1. diamond cubic Si, vanadium in an interstitial position, charge 0, spin 5/2, about Td symmetry, nucleus: Si with 4 Si at 2.36 Å, 6.09 Å from the atom with the most spin, mean of 24 alike: DD-PBE0 on HSE06 geometries (remark: the ground state is unsure; the isotropic part lacks core polarization) Fermi-contact hyperfine coupling a for silicon-29 -2.53 MHz, anisotropic HF interaction constant b for ²⁹Si (defined by A∥ = a + 2b) -0.15 MHz
2. 4H-SiC (space group P63mc), F on C's site next to interstitial N, 4H polytype, charge +1, spin 1/2, on the hexagonal site of C, about Cs symmetry, nucleus: Si with 4 C at 1.88 to 1.90 Å, 3.02 Å from the atom with the most spin, mean of 2 alike: DD-PBE0 on HSE06 geometries (remark: a lower, rearranged state exists; the isotropic part lacks core polarization) Fermi-contact hyperfine coupling a for silicon-29 -2.48 MHz, anisotropic HF interaction constant b for ²⁹Si (defined by A∥ = a + 2b) -0.83 MHz
3. β-Si3N4 (space group P63/m), Y on Si's site, charge 0, spin 1/2, about Cs symmetry, nucleus: Si with 4 N at 1.71 to 1.75 Å, 1.73 Å from the atom with the most spin: PBEsol on HSE06 geometries (remark: the isotropic part lacks core polarization) Fermi-contact hyperfine coupling a for silicon-29 17.1 MHz, anisotropic HF interaction constant b for ²⁹Si (defined by A∥ = a + 2b) -0.21 MHz